Calculated properties

## α-cristobalite SiO2 (P41212, No. 92), (001) slab, 8.9 Å film
BKS (force field) results
surface formation energy: 3.1 J m-2
expt.: SiO2 (amorphous): mean surface energy 0.26 J/m² (siloxane (Si-O-Si) surface)

## fcc Al, (001) slab, 8.1 Å film
DFT (r2SCAN) results
surface formation energy: 1.1 J m-2
expt.: Al (fcc, Fm-3m): mean surface energy 1.1 J/m²

## monoclinic W6Mo (C2/m, No. 12), (110) slab, 8.6 Å film
DFT (r2SCAN) results
remark: doubtful: it includes the strain energy of another functional's geometry
surface formation energy: 3.7 J m-2

## cubic S (Pm-3m, No. 221), (001) slab, 20.3 Å film
DFT-PBE results
remark: doubtful: the cells may differ in a second way, such as a distortion that only some of them made, so their differences needn't come from the stated change
surface formation energy: -0.2 J m-2

## Pb3S2Se (I4/mmm), (110) surface, 11.9 Å film
DFT (LDA) results
remark: doubtful: it includes the strain energy of another functional's geometry
surface formation energy: 0.3 J m-2

## tetragonal BPS4 (I-4, No. 82), (100) slab, 13.2 Å film
DFT-PBEsol results
surface formation energy: 0.6 J m-2

## TaNbMo3 (R3m), (11-20) surface, 4.5 Å film
DFT-PBE results
surface formation energy: 2.7 J m-2

## rhombohedral AgAl4 (R-3m, No. 166), (10-11) slab, 5.0 Å film
EAM (force field) results
surface formation energy: 1.1 J m-2

## tetragonal HfZrO4 (I41/a, No. 88), (110) slab, 7.2 Å film
MACE-MPA-0 (machine-learned potential) results
surface formation energy: 0.9 J m-2

## trigonal BeZnO2 (P3m1, No. 156), (11-20) slab, 4.5 Å film
MACE-MPA-0 (machine-learned potential) results
surface formation energy: 0.8 J m-2

## BAlNP (R3m), (11-20) surface, 7.9 Å film
WC results
remark: doubtful: it includes the strain energy of another functional's geometry
surface formation energy: 1.6 J m-2

## orthorhombic FeCo4 (Immm, No. 71), (001) slab, 6.3 Å film
PET-OMat-S (machine-learned potential) results
surface formation energy: 2.4 J m-2

## tetragonal RuCuAl4 (I422, No. 97), (100) slab, 6.0 Å film
PET-OMat-S (machine-learned potential) results
surface formation energy: 1.6 J m-2

## rhombohedral Ge2STe (R3m, No. 160), (11-20) slab, 10.0 Å film
DFT-PBEsol results
surface formation energy: 0.3 J m-2

## trigonal Li5In4 (P-3m1, No. 164), (0001) slab, 8.8 Å film
DFT (LDA) results
remark: doubtful: it includes the strain energy of another functional's geometry
surface formation energy: 0.7 J m-2

## InGaS2 (Pmn21), (100) surface, 7.6 Å film
DFT-PBE results
remark: doubtful: it includes the strain energy of another functional's geometry
surface formation energy: 0.4 J m-2

## Ag (Fm-3m), (001) surface, 8.3 Å film
SCC-DFTB (tight binding) results
surface formation energy: 1.2 J m-2
expt.: Ag (Fm-3m): mean surface energy 1.14 J/m² (crystal-vapour)

## tetragonal TiSiO4 (I41md, No. 109), (110) slab, 6.6 Å film
MACE-MPA-0 (machine-learned potential) results
surface formation energy: 0.7 J m-2

## zinc-blende ZnSe (F-43m), (110) surface, 4.0 Å film
PBE+D3 results
surface formation energy: 0.5 J m-2
expt.: surface energy 0.6 J/m² ((110) face, fracture energy, fracture experiments)

## orthorhombic NiPtGeSi (Pmn21, No. 31), (100) slab, 3.6 Å film
MACE-MPA-0 (machine-learned potential) results
surface formation energy: 1.1 J m-2

## pyrite PdSe2, (100) slab, 6.2 Å film
DFT-PBEsol results
surface formation energy: 0.3 J m-2

## SrSnO2 (P21/m), (010) surface, 4.4 Å film
PET-OMAD-S (machine-learned potential) results
surface formation energy: 0.3 J m-2

## trigonal NaCrS2 (P-3m1, No. 164), (11-20) slab, 3.5 Å film
MACE-MPA-0 (machine-learned potential) results
surface formation energy: 0.5 J m-2

## L12 Pt3Zn (Pm-3m, No. 221), (111) slab, 4.5 Å film
r²SCAN+rVV10 results
remark: doubtful: it includes the strain energy of another functional's geometry
surface formation energy: 2.0 J m-2